- CoSbV [No. 216]: DFT-r2SCAN ρ 7.84 g/cm^3, signed distance to the hull of all other phases (positive above) 53 meV per atom, cohesive energy (E$_{coh}$) 4.16 eV/atom, total DOS at the Fermi energy 0.96 per eV per atom
- Al$_{2}$MgO$_{6}$Ti [No. 14]: DFT-r2SCAN ρ 3.56 g/cm^3, signed distance to the hull of all other phases (positive above) 49 meV per atom, cohesive energy (E$_{coh}$) 6.29 eV/atom
- Cr$_{2}$MgTe$_{5}$Zr [No. 8]: r²SCAN+rVV10 formation energy from the elements -0.71 eV/atom
- CaS [No. 194]: DFT-r2SCAN formation energy from the elements -2.30 eV/atom [expt.: CaS (cubic, Fm-3m): formation enthalpy -482 kJ/mol]
- C$_{2}$O$_{5}$Rh [No. 155]: r²SCAN+rVV10 magnetic moment 0.00 μ_B/atom
- CrF$_{7}$Fe [No. 87]: r²SCAN+U+rVV10 G-modulus 32 GPa, Young's modulus E 80 GPa
- AuBr$_{3}$Hg [No. 8]: r²SCAN+rVV10 volume 29.4 Å^3/atom
- MoFeBe [Imma]: DFT-r2SCAN magnetic moment 0.72 μ_B/atom
- Li3YMn2Zr2N6 [Cm], (131) surface: DFT-r2SCAN (remark: may be polar) surface energy γ 1.07 J/m^2
- Cr$_{2}$GaN MAX phase: DFT-r2SCAN formation energy from the elements -0.46 eV/atom
- I$_{3}$V [No. 193]: r²SCAN+U+rVV10 G-modulus 7 GPa, Young's modulus E 18 GPa
- ClF$_{3}$Tc [No. 136]: r²SCAN+rVV10 volume 17.7 Å^3/atom